DFT results

| Formula | Symmetry | Case | experiment | Theory | Result |
|---|---|---|---|---|---|
| TaW | - | (100)-cut slab, t ≈ 8 Å, outermost Ta atoms replaced with Ti | - | DFT (LDA) | density of states within about 0.2 eV of the Fermi level 1.175 states/eV per atom |
| R-phase bismuth ferrite | - | neutral antisite iron on the bismuth sublattice, 30-atom simulation cell | - | DFT (LDA) | net spin moment of the cell 5 μB; largest spin moment on one atom 4.036 μB |
| SnGeSTe(11-20) slab | R3m | 8.3 Å thick layer | - | DFT-r2SCAN | ionization energy 4.8 eV |
| silver subfluoride (Ag2F) | - | (11-20) face, 6.1 Å thick layer | - | DFT-PBE | density of states within about 0.2 eV of the Fermi level 0.139 states/eV per atom |
| Sr2HfZrO6 | P4/mbm | - | - | DFT-PBEsol | density 6.610 g/cm³; mean distance to the nearest neighbour 2.175 Å; lattice constant a 5.725 Å; lattice constant c 8.292 Å; mean distance from Zr to its 6 nearest neighbours 2.084 Å |
| Th3In5 | Cmcm | cadmium-on-indium substitution (site 2 of 3), 1 out of 20 | - | DFT-PBEsol | substitution energy 0.4 eV |
| gallium phosphide (GaP) | - | (110) face, 15.4 Å thick layer | electron affinity = 3.45 eV (single crystal, (110) face, cleaved surface, approximate preliminary value, photoemission) | DFT-PBEsol | electron affinity 4.3 eV |
| iron (Fe) | R-3m | substitutional cobalt dopant, biaxial ε_∥ = +4.5% on (111), 11.1% Co | - | DFT-PBEsol | lattice constant a 4.115 Å; lattice constant c 2.384 Å; mean distance from the doped site to its 8 nearest neighbours 2.468 Å; change in volume per atom 0.553 % |